According to r2SCAN meta-GGA, defect stannite zinc indium selenide has a total-energy difference E − E_Aem2 of -10.3 meV per atom.
According to PET-OMat-S (machine-learned potential), Al1 In7 N6 Sb2 [No. 6] has an arithmetic mean of the Voigt and Reuss shear moduli of 24.93 GPa, an aggregate Young's modulus Y (VRH) of 62.23 GPa, a ν (Hill average) of 0.248, an aggregate compressional wave velocity V<sub>P</sub> of 3.530 km s⁻¹, a shear sound speed (polycrystalline) of 2.043 km s⁻¹ and a Θ<sub>D</sub> (elastic) of 248.2 K.